Calculated properties

crystal & method & remark & base-10 logarithm of the desorption rate constant in s⁻¹ at 200 °C & base-10 logarithm of the desorption rate constant in s⁻¹ at 300 °C & base-10 logarithm of the desorption rate constant in s⁻¹ at 400 °C \\
\hline
CH3 adsorbed on Mo(321) & detailed balance with unit sticking on rev-vdW-DF2 & this method missed its lab check on binding energies & -13.0 & -7.9 & -4.4 \\